Computed values

- α-quartz SiO2 [P3221], Sn on Si's site next to interstitial H, charge 0, spin 1/2, about C1 symmetry, nucleus: Sn with 3 O at 1.94 to 2.01 Å, part of the defect and with the most spin: PBEsol on HSE06 geometries N↑ − N↓ in the atom's Voronoi cell 0.448 electrons
- reaction RhCp(CO)2* + H* → Rh(CO)2* + CpH* on Rh(211): harmonic transition-state theory on RPBE//rev-vdW-DF2 (remark: the saddle is only one stage's, and another may be higher; DFT didn't follow the whole path) log10 of the reverse rate coefficient in s⁻¹ per surface site at 300 °C, for unit coverages of the reacting species 5.6
- AlH(CH$_{3}$) on Al/Ni-terminated NiAl(110) with 8.5 preadsorbed CO per nm², 0.94 nm² cell: optB88-vdW//rev-vdW-DF2 (remark: the same calculation in rev-vdW-DF2 missed its lab check on clean surfaces; the layer rearranges into a higher form than its reference, and a lower one may exist) formation energy with respect to solid Al and gas-phase CH$_{4}$ -0.13 eV
- gas-phase reaction Rh(MeCp)(C4H6) → Rh(MeCp) + butadiene, C4H6: butadiene: PBE0-D3(BJ) shortest Rh-C distance to the leaving group in the reactant geometry 2.092 Å, max. Rh-C bond length, leaving ligand in reactant 2.124 Å, total Mayer-Wiberg bond order to the leaving ligand 1.86, sum of Bader atomic charges over the leaving ligand in the reactant -0.27 e, electronic dissociation energy to frozen fragments 521 kJ/mol
- CCCC* → 2 C2* on Si-terminated CoSi$_{2}$(111): r²SCAN+rVV10//rev-vdW-DF2 (remark: not checked against measurements; the surface itself rearranges) reaction energy relative to isolated adsorbed species, without coadsorbate interactions 0.26 eV
- gas-phase EI fragmentation pathway RuO$_{2}$Br$_{2}$ + e⁻ → RuOBr$_{2}$ + O⁺ + 2e⁻: CCSD(T)//ωB97X-D3(BJ) (remark: not checked against measurements; some of this molecule's thresholds have a large triples correction; a ground state's spin is unsure; spin-contaminated) E$_{th}$ (thermochemical, 0 K) 17.57 eV
- InGaZnO$_{4}$ quenched into the amorphous state at 270 K ps⁻¹, Ga atom (bonded to 5 O at 1.87 to 2.04 Å), defect-free, quenched sample 4: r²SCAN (remark: such values missed their lab check; a learned potential made the glass; the sign means little, as η is near 1) ⁷¹Ga QCC (C_Q) 10.1 MHz, EFG asymmetry parameter η 0.90
- gas-phase dissociation Ca(allyl)2 → Ca(allyl) + allyl: CCSD(T)//ωB97X-D3(BJ) (remark: not checked against measurements) BDE(0 K) 2.57 eV
- amorphous In-Ga-Zn oxide (In:Ga:Zn = 1:3:6), Zn atom (with a share of the trapped electrons; neighbours O at 1.93, 2.05 and 2.06 Å; nearest metal Zn at 2.50 Å; 3.02 Å from the defect) at interstitial H (charge -1; as a hydroxyl; nearest metals Ga at 2.3 Å, Zn at 2.4 Å, Zn at 2.5 Å, Zn at 2.6 Å and Zn at 2.6 Å): LAK ΔSCF on r²SCAN geometries (remark: not checked against measurements; a learned potential made the glass; metals trap two of the electrons, and in HSE06 such forms are almost never as stable as charge +1; includes a lasting rearrangement of the glass; without the cell's charged background, about 0.2 eV higher per unit of positive charge) XPS chemical shift ΔE$_{b}$ of the Zn 2p level relative to its mean in the defect-free film 0.05 eV
- O vacancy near the interface of the (001) face of monoclinic HfO$_{2}$ on amorphous SiO$_{2}$, 6.0 Å into the amorphous SiO2 from interface 1, total charge 0, reaction: Si-Si + H2O → Si-OH + H-Si: HISS (remark: one path at one site in one model; may include a change elsewhere in the stack; not checked against measurements) E$_{a}$ (forward) 2.07 eV, reverse barrier 2.70 eV, reaction energy, ΔE -0.63 eV
- acetylacetone (enol) adsorbed on bare W(110), coverage 0.88 per nm², intact: r²SCAN+rVV10 energy cost of deforming the surface to its adsorbed geometry 0.31 eV, deformation energy of the adsorbate 3.06 eV, E$_{int}$ between the deformed adsorbate and surface -6.48 eV, ΔE$_{c}$,nl on adsorption (nonlocal dispersion term) -0.80 eV
- the reaction SiCl2OCH(CH2N(CH3)2)(CH3)* → SiClOCH(CH2N(CH3)2)(CH3)* + Cl* on Ni/Si-terminated NiSi(010) (axes b < a < c): RPBE//rev-vdW-DF2 (remark: not checked against measurements; the surface itself rearranges) reaction energy relative to isolated adsorbed species, without coadsorbate interactions 0.19 eV